Calculated properties

Formula	Symmetry	Functional	Atomic volume [A^3/atom]
Pd3Rh2Fe5	#123	DFT (PBE)	13.7